DFT results

Within PBEsol, Cl at a (11-23)[1-100] STGB in hcp Ru (boundary loaded with 1.21 solute atoms per nm²) (remark: the same calculation in r2SCAN missed its lab check) is found to have a segregation energy from its most stable site in bulk Ru (negative if bound) (most stable site) of -2.11 eV.